AlIn₅P₂As₃Sb (No. 8) by DFT (r2SCAN) (remark: doubtful: the gap is so narrow that the bands may be inverted) => directionally averaged hole effective mass (harmonic mean) 0.082 m_0
Rb2In2Br3F3 (R3m) by DFT-LDA => directionally averaged hole effective mass (harmonic mean) 1.481 m_0